Within DFT-r2SCAN, the (100) surface plane of NiIrTi2Si2 (Pmn21) (3.7 Å film) is found to have a mean NN distance of 2.401 angstrom, a film thickness measured between the outermost atomic centers of 2.650 angstrom and a smallest interatomic separation of 2.300 angstrom.
The (010) surface plane of ordered W0.5Mo0.5Si2 (Pmmn) (15.7 Å film) was studied in DFT-PBE, where its mean NN distance equals 2.576 angstrom, its film thickness measured between the outermost atomic centers equals 14.25 angstrom and its smallest interatomic separation equals 2.527 angstrom.